Crystal  Space group  Theory  Elastic stiffness c33 [GPa]  Elastic stiffness c44 [GPa]  ν (Hill average)  Polycrystalline longitudinal sound velocity [km s⁻¹]  Isotropic aggregate VS [km s⁻¹]  Debye temperature from elastic constants [K]
Mg3Y3AuSi2  P-62m  DFT (PBEsol)  121.3  74.92  0.221  5.403  3.233  385.4
BaAg2S2  P-3m1  DFT (PBEsol)  104.5  11.67  0.354  3.829  1.821  215.1